When RuPtCuAl3 (Cmmm) (1 + 1 superlattice) is calculated with r²SCAN, the formation enthalpy is -0.73 eV/atom.
We ran PBEsol+D3 on Ba₂CaMgPb₂ (No. 14) ((2,2) superlattice) (remark: doubtful: it includes the strain energy of another functional's geometry) and found that its formation enthalpy is -0.64 eV/atom.
We ran LDA on CoPdSi₂ (No. 4) (remark: doubtful: it includes the strain energy of another functional's geometry) and found that its formation enthalpy is -0.51 eV/atom.
When Ba2HFI2 (P21/m) (2 + 2 superlattice) is calculated with r²SCAN, the formation enthalpy is -2.41 eV/atom.
When CCdZr₂ (No. 63) is calculated with PBEsol, the formation enthalpy is -0.66 eV/atom.
When BaHgSnSr (No. 123) ((1,1) superlattice) is calculated with TPSS (remark: doubtful: it includes the strain energy of another functional's geometry), the formation enthalpy is -0.64 eV/atom.
When Al₃Ga₃Ir₂Rh₄ (No. 47) ((2,2) superlattice) is calculated with r²SCAN, the formation enthalpy is -0.88 eV/atom.
When Y8ON (P-1) (2 + 2 superlattice) is calculated with r²SCAN, the formation enthalpy is -0.90 eV/atom.